Simulation summary

Formula; Space group; Method; Energy of formation [eV per atom]
trigonal SnICl; P3m1; DFT (r2SCAN); -0.80